{"compound": "tetragonal Ba2HfSe4", "space_group": "I4/mmm, No. 139", "method": "HSE12", "calculated minimum vertical band gap [eV]": 1.609}
{"compound": "RuMo3C2N2", "space_group": "P-3m1", "method": "MACE-MPA-0 (machine-learned potential)", "mean atomic volume [A^3/atom]": 10.0}
{"compound": "Ti4NiAg", "space_group": "Cmmm", "system": "on the lattice of Ti4PdAg", "method": "EAM (force field)", "remark": "doubtful: it relaxed to a cell whose proportions differ from the given one's by over 8%; without LO-TO splitting", "top zone-centre optical mode [cm⁻¹]": 263}
{"compound": "monoclinic Sc2In3AlN6", "space_group": "C2/m, No. 12", "method": "DFT-r2SCAN", "remark": "without LO-TO splitting", "top zone-centre optical mode [cm⁻¹]": 647}
{"compound": "monoclinic Ta6C5", "space_group": "C2/m, No. 12", "system": "under biaxial strain of +1% in the (001) plane", "method": "DFT-PBEsol", "remark": "without LO-TO splitting", "top zone-centre optical mode [cm⁻¹]": 731}
{"compound": "tetragonal Y2PtCu", "space_group": "P4/mmm, No. 123", "method": "DFT-PBEsol", "minimum optical phonon frequency ω_min at the Γ point (imaginary modes negative) [cm⁻¹]": 29.20, "300 K lattice-scattering resistivity in the basal plane [μΩ-cm]": 21.31, "e-ph resistivity at room temperature (I ∥ c) [μΩ-cm]": 16.49, "electron-phonon coupling strength λ": 0.525, "electron MFP at room temperature [nm]": 5.418}
{"compound": "orthorhombic In5NP3As", "space_group": "Imm2, No. 44", "system": "-2% [100] uniaxial strain", "method": "GFN1-xTB (tight binding)", "remark": "without LO-TO splitting", "top zone-centre optical mode [cm⁻¹]": 392}
{"compound": "hexagonal Tl3AsO4", "space_group": "P6_3, No. 173", "method": "DFT-r2SCAN", "remark": "without LO-TO splitting", "top zone-centre optical mode [cm⁻¹]": 797}
{"compound": "monoclinic Au2Ga2SeS3", "space_group": "Cm, No. 8", "method": "SCAN", "calculated minimum vertical band gap [eV]": 1.896}
{"compound": "Rh2CuAl", "space_group": "P4/mmm", "method": "SevenNet-l3i5 (machine-learned potential)", "remark": "without LO-TO splitting", "top zone-centre optical mode [cm⁻¹]": 274}
{"compound": "kesterite Ag2ZnSnS4", "system": "under an applied pressure of 2 GPa", "method": "PET-OMAD-S (machine-learned potential)", "minimum optical phonon frequency ω_min at the Γ point (imaginary modes negative) [cm⁻¹]": 26.69}
{"compound": "orthorhombic CuC2N3", "space_group": "Cmcm, No. 63", "system": "under biaxial strain of -2% in the (001) plane", "method": "rVV10", "minimum optical phonon frequency ω_min at the Γ point (imaginary modes negative) [cm⁻¹]": 10.31}